Na2MnF6 [Fm-3m, cubic] was studied in DFT (PBEsol) (remark: doubtful), where its direction-averaged hole mass mh (harmonic mean) equals 4.476 m0.